Computed values

α-quartz SiO<sub>2</sub>(0001) surface at a geminal hydroxyl coverage of 9.7 nm⁻², C atom (in a molecule with no bond to the surface; bonded to H, O and 2 C) of intact adsorbed iPrOH, adsorbed at an areal density of 0.70/nm² | r2SCAN ΔSCF on r2SCAN+rVV10 geometries (remark: not checked against measurements) | C 1s core-level shift (CLS) vs. C bonded to H, O and 2 C in gas-phase iPrOH -0.20 eV | initial-state part of the C 1s shift (relative to C bonded to H, O and 2 C in gaseous iPrOH) 0.63 eV | final-state (screening) part of the C 1s shift (relative to C bonded to H, O and 2 C in gaseous iPrOH) -0.83 eV
amorphous Al<sub>2</sub>O<sub>3</sub> with 7.2 OH groups/nm², C atom (in a molecule with no bond to the surface; bonded to 2 F and 2 C; one of 4 alike) of intact adsorbed octafluorocyclobutane, adsorbed at an areal density of 0.90/nm² | PBEsol ΔSCF on r2SCAN+rVV10 geometries (remark: not checked against measurements; one small patch, and a learned potential made the glass; the surface is metastable, as it has a lower form; a bond of the surface opens) | core-level C 1s binding-energy shift (relative to C bonded to 2 F and 2 C in gaseous C4F8) -0.96 eV
β-Si3N4(0001) with 6.0 F and 6.0 NH per nm², C atom (bonded to 3 H and C; 1.6 Å above the adsorbate-free surface's top heavy atom) of intact adsorbed AlEt3, coverage 0.67 per nm² | PBEsol ΔSCF on r2SCAN+rVV10 geometries (remark: not checked against measurements; at best metastable, as a reacted form is lower) | C 1s core-level shift with respect to C bound to 3 H and one C in gas-phase triethylaluminum -1.00 eV
monoclinic HfO2 (space group P21/c), C on O's site next to interstitial Li, charge -1, on the O site with 4 Hf at 2.14 to 2.25 Å, atom: C with 1 Li at 2.13 Å, 4 Hf at 2.13 to 2.18 Å and 3 O at 2.67 to 2.73 Å, part of the defect | HSE06 ΔSCF on r2SCAN geometries (remark: such values missed their lab check) | C 1s BE shift referenced to the C_i defect with charge +4 -12.11 eV